Tb2CoAl10 (I4/mmm) was studied in DFT-PBE, where its formation energy equals -0.3 eV per atom.

Within DFT-PBEsol, La₂NiTiO₆ (P4/mmm) is found to have a formation energy of -2.9 eV per atom.

Within SevenNet-l3i5 (machine-learned potential), Co₃PtSi₈ (Cmmm) is found to have a formation energy of -0.5 eV per atom.

KCuAgI₃ (Pmm2) was studied in SCAN (remark: doubtful: it includes the strain energy of another functional's geometry), where its formation energy equals -0.8 eV per atom.

colquiriite-type LiCaNiF₆ was studied in PBE+U, where its formation energy equals -3.0 eV per atom.

Within optB86b-vdW, Pt2GeSi (P21/m) is found to have a formation energy of -0.6 eV per atom.

Sc₅BN₆ (P3m1) was studied in PET-MAD-S 1.6 (machine-learned potential), where its formation energy equals -1.6 eV per atom.

Within DFT-PBEsol, half-Heusler TiNiGe (F4̄3m) is found to have a formation energy of -0.7 eV per atom.